Calculations on ScRh2CuB [P4/mmm, #123] with HSE yield an average volume per atom of 13.4 Å^3/atom.

Calculations on NaCu2PSe4 [I-42m, #121] with r²SCAN yield an average volume per atom of 22.4 Å^3/atom.